Task: estimate the r2SCAN with HSE06 band edges result for N on Se's site in Mg2SeS (R-3m) (in the growth that favours it most) (remark: further charges may be stable).
Answer: ΔEf(q = 0) with the Fermi energy at the VBM 2.23 eV and ΔEf(q = -1) with the Fermi energy at the VBM 2.37 eV

Task: estimate the r2SCAN with HSE06 band edges result for a missing Sn atom in rutile SnO2 (under the most favorable growth conditions for the defect).
Answer: ΔEf(q = -4) with the Fermi energy at the VBM 17.76 eV

Task: estimate the r2SCAN+rVV10 with HSE06 band edges result for a Tb substitutional on Te in vacancy-ordered double perovskite Cs2TeI6 (chemical potentials set by the host's decomposition products) (remark: further charges may be stable).
Answer: ΔEf(q = +1) with the Fermi energy at the VBM 1.35 eV, ΔEf(q = 0) with the Fermi energy at the VBM 0.74 eV and ΔEf(q = -1) with the Fermi energy at the VBM 1.48 eV

Q: What does r2SCAN with HSE06 band edges give for a missing S atom in orthorhombic AgGaS2 (4a site at x = 0.1, y = 0.14, z = 0.61, growth conditions giving the lowest defect formation energy)?
A: The ΔEf(q = +2) with the Fermi energy at the VBM is -0.09 eV, the ΔEf(q = 0) with the Fermi energy at the VBM is 1.75 eV, the ΔEf(q = -1) with the Fermi energy at the VBM is 3.53 eV and the ΔEf(q = -2) with the Fermi energy at the VBM is 5.86 eV.

Q: What does r2SCAN with HSE06 band edges give for a C substitutional on O in β-Ga2O3 (Wyckoff position 4i (0.5, 0, 0.76), at the chemical potential limit that most favours the defect) (remark: further charges may be stable)?
A: The ΔEf(q = -2) with the Fermi energy at the VBM is 12.10 eV.

Task: estimate the r2SCAN with HSE06 band edges result for a P substitutional on Si in wurtz-stannite Cu2MgSiS4 (under the most favorable growth conditions for the defect).
Answer: ΔEf(q = +1) with the Fermi energy at the VBM 0.64 eV, ΔEf(q = 0) with the Fermi energy at the VBM 2.34 eV, ΔEf(q = -1) with the Fermi energy at the VBM 4.08 eV, ΔEf(q = -2) with the Fermi energy at the VBM 7.05 eV and ΔEf(q = -3) with the Fermi energy at the VBM 10.13 eV

Q: What does r2SCAN with HSE06 band edges give for H at an interstitial site in La3InO6 (Cmc2_1) (under the most favorable growth conditions for the defect)?
A: The ΔEf(q = +1) with the Fermi energy at the VBM is -1.92 eV and the ΔEf(q = -1) with the Fermi energy at the VBM is 4.39 eV.

Q: What does r2SCAN+rVV10 with HSE06 band edges give for a Cd-on-Mg antisite defect in ordered Mg0.2Cd0.8S (I-4) (under the most favorable growth conditions for the defect)?
A: The ΔEf(q = +2) with the Fermi energy at the VBM is 0.50 eV and the ΔEf(q = 0) with the Fermi energy at the VBM is -0.05 eV.